First-principles data

YAl5N6 (R32, rhombohedral) by DFT-PBE → mass per unit volume 3.811 g/cc, mean nearest-neighbour (NN) spacing 1.935 angstrom, a-axis lattice constant 5.927 angstrom, cell parameter along the c axis 13.23 angstrom, ⟨d⟩ from the Y site to its 5 NNs 2.237 angstrom
ScFe2BiO6 (R3, rhombohedral) by DFT-PBEsol → mass per unit volume 7.012 g/cc, mean nearest-neighbour (NN) spacing 1.983 angstrom, a-axis lattice constant 5.276 angstrom, cell parameter along the c axis 13.60 angstrom, ⟨d⟩ from the Fe site to its 6 NNs 1.975 angstrom